{"compound": "a-InGaZnO₄ at a low density of 5.24 g/cm³", "system": "O atom (bonded to 2 In and 1 Ga; 2.98 Å from the defect) at interstitial H (charge -1; as H on metal; nearest metals Zn at 1.8 Å, In at 1.9 Å, In at 2.8 Å, Ga at 2.8 Å and In at 3.1 Å)", "method": "LAK on r²SCAN geometries", "remark": "such values missed their lab check; a learned potential made the glass; usually not the lowest form at this charge", "¹⁷O quadrupolar coupling constant C_Q [MHz]": 4.30}